DFT results

interstitial O in non-crystalline Ga-Zn oxide of metal ratio Ga:Zn = 1:1, at a site where it rests at charge 0 as a peroxide ion, with O bonded to Zn at 1.99 Å, Ga at 2.01 Å, and O bonded to Ga at 1.89 Å, Fermi level at the conduction band minimum, against ½O2
functional: HISS
remark: a learned potential made the glass; not checked against measurements, and a related check on crystals missed; one site in one model; includes a lasting rearrangement of the glass
E_form, charge state -2: -2.36 eV

MoH2Cp adsorbed on Si-terminated tetragonal MoSi2(112)
functional: rev-vdW-DF2
remark: this method missed its lab check; some starts fell apart, so it may be short-lived
formation energy (reference species: Mo(s), CH4(g), H2(g)): 4.09 eV